Task: estimate the r²SCAN+rVV10 result for monoclinic Rb2Rh2Se6U (C2/m).
Answer: electron density of states mass 2.3 m_e, effective density of conduction states at 300 K 8.6e+19 per cm³, distance to the next conduction band of its spin 0.29 eV, hole mass 40 m_e, hole density of states mass 15 m_e and effective density of valence states at 300 K 1.4e+21 per cm³

Q: What does r2SCAN give for the 99Ru Mössbauer spectrum of orthorhombic Ru4Si2Zr (Pnma)?
A: The mean isomer shift against Ru metal is -0.28 mm/s.

Q: What does r2SCAN give for CaMgAuGa (C2/m)?
A: The energy of formation is -0.6 eV per atom.

Task: estimate the r2SCAN result for AuAsO3 (C2/m).
Answer: bulk over shear modulus 2.77, longitudinal sound speed 4.64 km/s, transverse sound speed 2.29 km/s, mean sound speed 2.57 km/s, Debye temperature 327 K and minimum lattice thermal conductivity 0.94 W/(m K)

Task: estimate the r²SCAN+rVV10 result for trigonal BaCl6HgMg (P312).
Answer: electron density of states mass 0.77 m_e, effective density of conduction states at 300 K 1.7e+19 per cm³, distance to the next conduction band 2.79 eV, hole mass 4.8 m_e, hole density of states mass 8.9 m_e and effective density of valence states at 300 K 6.7e+20 per cm³

Q: What does r2SCAN give for orthorhombic Pd3Sn5Y2 (Cmc21)?
A: The states at the Fermi level per eV per atom of its element (Y 4d) is 0.53, the states at the Fermi level per eV per atom of its element (Pd 4d) is 0.23, the states at the Fermi level per eV per atom of its element (Sn 5s) is 0.13 and the states at the Fermi level per eV per atom of its element (Sn 5p) is 0.29.

Task: estimate the r²SCAN+rVV10 shifted to the HSE06 gap result for triclinic C28H14F10N4 (P-1).
Answer: refractive index at 589 nm (at 25° from a) 1.49, refractive index at 589 nm (at 51° from b) 1.87 and refractive index at 589 nm (at 39° from c) 2.54

Q: What does r2SCAN give for orthorhombic Li2Nb2O7Yb (Imm2)?
A: The plasma frequency is 1.75 eV, the rms Fermi velocity is 1.44 ×10⁵ m/s, the resistivity times mean free path is 59.4 ×10⁻¹⁶ Ω m², the lowest plasma frequency is 0.02 eV, the highest plasma frequency is 2.21 eV and the resistivity times mean free path along best axis is 38.9 ×10⁻¹⁶ Ω m².